Calculated properties

According to r2SCAN+rVV10, the band of the bend of CH bonded to two C (mixed with the C-C stretch of CH bonded to two C; the 2nd highest in wavenumber of 9 such; one mode per cell) at the reacting site after the step N-H* + SiPh(OMe)3 → N-SiPh(OMe)2* + MeOH on β-Si3N4(0001) with NH2 and NH coverages of 6.0 and 6.0 nm⁻² (1.5 nm² cell) (remark: not checked against measurements; the product may have lower forms) has an infrared intensity I_⊥ (per cell, field perpendicular to the surface plane) of 0.6 km/mol.
At the rev-vdW-DF2 level, the band of the symmetric Al-C stretch of CH3 bonded to Al (one mode per cell) at the reacting site after the step O-SiMe3* + AlMe3 → O-AlMe2* + SiMe4 (earlier: SiMe3(NMe2) binds at O-H and loses NMe2 as HNMe2) on α-cristobalite SiO2(101) with 4.9 single silanols per nm² (1.6 nm² cell) (remark: not checked against measurements; the product may have lower forms; less sure, as it couples to atoms that were held) shows an infrared intensity I_⊥ (per cell, field perpendicular to the surface plane) of 9.8 km/mol.
At the DFT (PBEsol) level, the band of the antisymmetric deformation of CH3 bonded to Ru (2 modes per cell) at the reacting site after the step Pt(MeCp)Me3 → Pt(MeCp)Me2* + Me* on Ru(0001)-(2×2)-O (hcp hollow, 1/4 ML) (1.0 nm² cell) (remark: not checked against measurements; the product may have lower forms) shows an infrared intensity I_⊥ (per cell, field perpendicular to the surface plane) of 0.0 km/mol.
According to DFT (PBEsol), the band of the O-H stretch of weakly hydrogen-bonded OH bonded to Si (one mode per cell) at the reacting site after the step O-H* + HfCl4 → O-HfCl3* + HCl on (111) face of silicon with one OH grafted onto each outermost silicon atom (1.2 nm² cell) (remark: not checked against measurements; an idealized termination; the product may have lower forms; rough, from few k-points) has an IR intensity per cell summed over both in-plane directions of 620 km/mol.
At the DFT (PBEsol) level, the band of the Ta-O stretch of O bonded to Hf and Ta (one mode per cell) at the reacting site after the step O-H* + TaCl5 → O-TaCl4* + HCl on hydroxyl-terminated monoclinic HfO2(-111) with 2.3 terminal and 2.3 bridged OH per nm² (1.3 nm² cell) (remark: not checked against measurements; the product may have lower forms) shows an infrared intensity I_⊥ (per cell, field perpendicular to the surface plane) of 61 km/mol.
At the DFT (PBEsol) level, the band of the O-H stretch of hydrogen-bonded OH bonded to Ga and In (the lower in wavenumber of 2 such; one mode per cell) at the reacting site before the step O-SiH2(NEt2)* + H2O → O-SiH2(OH)* + HNEt2 (earlier: SiH2(NEt2)2 binds at O-H and loses NEt2 as HNEt2) on amorphous InGaZnO4 surface carrying 6.9 × 10¹⁴ OH/cm² (1.2 nm² cell) (remark: not checked against measurements; one small patch, and a learned potential made the glass; rough, from few k-points) shows an IR intensity per cell summed over both in-plane directions of 1000 km/mol.